1. LuSn$_2$ (space group Cmcm), (001) surface plane, 8.5 Å thick film: HSE12 calculated bandgap energy 0.00 eV
2. PbS$_2$Sn (space group P2$_1$/c), nanosheet, 3L: rVV10 calculated bandgap energy 1.22 eV [lab value: bulk PbS2Sn (Pnma): optical gap = 1.05 eV]